First-principles data

## V$_{2}$CGe (R3m, #160)
SevenNet-l3i5 (machine-learned potential) results
remark: without LO-TO splitting
ω$_{max}$(Γ): 589 cm^-1

## Y3PtIn5 (P-62m)
PET-OMat-S (machine-learned potential) results
remark: without LO-TO splitting
ω$_{max}$(Γ): 163 cm^-1

## AgBi3O4Br2 (Amm2)
PBEsol results
remark: without LO-TO splitting
ω$_{max}$(Γ): 543 cm^-1

## calcium platinum germanide Ca$_{2}$Pt$_{2}$Ge (Fdd2, #43)
MACE-MPA-0 (machine-learned potential) results
remark: without LO-TO splitting
ω$_{max}$(Γ): 235 cm^-1

## Sc$_{8}$Ta intermetallic (I4/mmm, #139)
PET-MAD-S 1.6 (machine-learned potential) results
remark: without LO-TO splitting
ω$_{max}$(Γ): 215 cm^-1

## NbPt$_{6}$Ni$_{2}$ intermetallic (C2/m, #12)
MACE-MPA-0 (machine-learned potential) results
remark: without LO-TO splitting
ω$_{max}$(Γ): 207 cm^-1

## manganese zinc carbide Mn$_{2}$ZnC (R3m, #160)
PBEsol results
remark: without LO-TO splitting
ω$_{max}$(Γ): 663 cm^-1

## K$_{2}$HSBr (P2$_{1}$/m, #11)
MACE-MPA-0 (machine-learned potential) results
remark: without LO-TO splitting
ω$_{max}$(Γ): 2509 cm^-1

## ordered In$_{0.8}$Al$_{0.2}$P$_{0.8}$Sb$_{0.2}$ (Cm, #8)
MACE-MPA-0 (machine-learned potential) results
remark: without LO-TO splitting
ω$_{max}$(Γ): 406 cm^-1

## V7W6 (R-3m)
PET-OMat-S (machine-learned potential) results
remark: without LO-TO splitting
ω$_{max}$(Γ): 409 cm^-1

## silver cobalt chloride AgCoCl$_{3}$ (Cmc2$_{1}$, #36)
rVV10 results
remark: not the ground state; without LO-TO splitting
ω$_{max}$(Γ): 314 cm^-1

## sodium indium bromide Na$_{4}$InBr$_{5}$ (I4/m, #87)
SevenNet-l3i5 (machine-learned potential) results
remark: without LO-TO splitting
ω$_{max}$(Γ): 160 cm^-1